## galena (PbS), In replacing Pb
HSE06 results
remark: spin-orbit coupling matters here, and is left out; a charge may not be stable; this method missed its lab check
(1+/1−) thermodynamic transition level above the valence band edge: 0.71 eV
(1+/1−) thermodynamic transition level below the conduction band edge: 0.09 eV

## SiC (No. 186), N_C at the Si-core 90° Shockley partial in the basal plane, 4H polytype, Burgers vector 1/3⟨1-100⟩, line along ⟨11-20⟩, glide plane (0001), core structure: glide set, with the single-period reconstruction, one defect per 12.3 Å of line
HSE06 on r²SCAN geometries results
remark: the same calculation in r2SCAN missed its lab check in Si; the clean core has a lower form, which was corrected for
defect–dislocation interaction energy at defect charge q = +1, with attraction counted as positive: 0.25 eV

## hydrogen-terminated (100) surface of Si0.5Ge0.5 (2×1 reconstruction, one H per dimer atom), reaction Si-H* + MgCp2 → Si-Mg(C5H5)* + CpH (ligand exchange on a hydrogen-ended surface), cell cross-section 1.22 nm² parallel to the surface
transition-state theory on rev-vdW-DF2//r²SCAN+rVV10 results
remark: not checked against measurements; one random arrangement of the alloy
log10 k (s⁻¹) for barrier crossing from the adsorbed state, 100 °C: -1.9
log10 k (s⁻¹) for barrier crossing from the adsorbed state, 200 °C: 1.2
log10 k (s⁻¹) for barrier crossing from the adsorbed state, 300 °C: 3.3
log10 k (s⁻¹) for barrier crossing from the adsorbed state, 400 °C: 4.7

## InP, diffusion of the Fe_In-V_In complex, path: the lowest for long-range travel, charge -3
PBEsol results
remark: a rival form or path lies close; the same calculation in r2SCAN missed its lab check
migration volume ΔVm = ∂Em/∂P: 2.4 Å3
biaxial strain sensitivity of the activation energy for migration, (001) plane, tension positive, signed minimum over orientations: -52 meV/%
maximum ∂Em/∂ε_biax over orientations, (001) plane, tensile strain positive: 51 meV/%
(∂Em/∂ε)_min over orientations, uniaxial stress along [110], tension positive: -35 meV/%
upper limit over orientations of the slope of hopping barrier versus tensile strain, uniaxial loading along [110]: 29 meV/%

## SiCl2F adsorbed on CoSi2(110) exposing both Co and Si atoms
RPBE//rev-vdW-DF2 results
remark: the same calculation in rev-vdW-DF2 missed its lab check
formation energy w.r.t. HF(g) + SiH4(g) + HCl(g) + H2(g): -2.75 eV

## amorphous In-Ga oxide (In:Ga = 2:1), O atom (neighbours In at 2.19 Å (which has 6 O), In at 2.20 Å (5 O), In at 2.25 Å (6 O), In at 2.30 Å (6 O); 2.02 Å from the defect) at an O vacancy (charge +2; the missing O was bonded to 2 In and 2 Ga; nearest metals Ga at 2.3 Å, Ga at 2.3 Å, In at 2.4 Å, In at 2.4 Å and In at 3.6 Å), 1 eV broadening, energy scale calibrated to ZnO's measured peak
r²SCAN with half a core hole results
remark: such values missed their lab check; a learned potential made the glass
leading-edge position of the O K-edge XAS at σ_abs = 0.25 Mb: 531.21 eV
spectral centroid Ec of the oxygen K-edge absorption in the range 528 to 548 eV: 537.95 eV
O K-edge XAS peak position (1st of 2 peaks): 533.3 eV
O K-edge NEXAFS peak energy (2nd peak out of 2): 537.9 eV

## amorphous In-Ga-Zn oxide (In:Ga:Zn = 2:1:2), O atom (of those within 4 Å) whose 1s level changes most at interstitial H (charge -1)
LAK on r²SCAN geometries results
remark: such values missed their lab check; a learned potential made the glass; some sites aren't minima in HSE06; some sites include a lasting rearrangement of the glass; most sites probably have a lower form
absolute value of C_Q(¹⁷O), averaged over 28 sites: 3.65 MHz
unsigned ¹⁷O QCC (C_Q), min. over 28 sites: 1.88 MHz
¹⁷O C_Q magnitude (max of 28 sites): 5.48 MHz
variability (1 SD) in the magnitude of the ¹⁷O QCC (C_Q) across 28 sites: 0.99 MHz
¹⁷O C_Q magnitude (mean of the 3 sites with 2 In and 2 Zn neighbors): 3.07 MHz
size of the quadrupole coupling C_Q of ¹⁷O, mean over the 4 sites where it's bonded to 3 In: 4.05 MHz

## Dy2O3 (Ia-3), Nb on Dy's site, on the 8a site with 6 O neighbours at a mean 2.28 Å
DD-RSH-CAM results
d_min(Nb–O), q = -1: 2.30 angstrom
niobium displacement from the lattice site in the -1 charge state: 0.01 angstrom
d_min(Nb–O), q = -2: 2.21 angstrom
niobium displacement from the lattice site in the -2 charge state: 0.14 angstrom